First-principles data

Ti5MnRh4 [P4/mmm], (101) surface, 5.8 Å film by HSE06 (remark: doubtful: it includes the strain energy of another functional's geometry) => surface energy 2.7 J/m²
tetragonal Al$_{2}$NiIr$_{2}$MnTi$_{2}$ [P$\bar{4}$m2], substitutional ruthenium on the iridium site (Ru$_{Ir}$) (site 1 of 2), on 1 of 8 sublattice sites by GGA-PBEsol => density of states within about 0.4 eV of the Fermi level 0.514 states/eV per atom
monoclinic Ga$_{3}$NPAs [Cm], substitutional sulfur on the arsenic site (S$_{As}$) (site 1 of 2), on 1 of 6 sublattice sites by r²SCAN => substitution energy -0.2 eV
monoclinic NiCoIr$_{10}$ [Cm] by PET-OMat-S (machine-learned potential) => energy of formation 0.1 eV per atom
cubic AlRh$_{2}$Mg [Fm$\bar{3}$m], neutral magnesium monovacancy (V$_{Mg}$), supercell size: 32 atoms by MS-PBEl => density of states within about 0.4 eV of the Fermi level 0.383 states/eV per atom
rhombohedral SrCsBr$_{3}$ [R3c] by HSE06 => theoretical band gap 5.7 eV
CsLaCdTe3 [Cmcm], neutral La-on-Cd antisite, 36-atom cell by r²SCAN => net spin moment of the cell 1 μB, largest spin moment on one atom 0.245 μB
Au4In2Sb [R-3m] by PET-MAD-S 1.6 (machine-learned potential) => volume 22 Å³ per atom
tetragonal MoMnV$_{2}$ [P4/mmm] by r²SCAN => density of states within about 0.4 eV of the Fermi level 0.579 states/eV per atom
orthorhombic AlCuSSe [I2$_{1}$2$_{1}$2$_{1}$], substitutional gallium on the aluminum site (Ga$_{Al}$), on 1 of 8 sublattice sites by HSE06 => theoretical widest gap near the Fermi level 2.483 eV, theoretical gap between filled and empty levels 2.483 eV
WIr3Co2 [C2/m], (110) surface, 5.1 Å film by GGA-PBEsol => net moment 0.5 μB per atom
monoclinic Cu$_{2}$GeSeTe$_{2}$ [Cm], substitutional zinc on the copper site (Zn$_{Cu}$), on 1 of 12 sublattice sites by GGA-PBEsol => density of states within about 0.4 eV of the Fermi level 0.346 states/eV per atom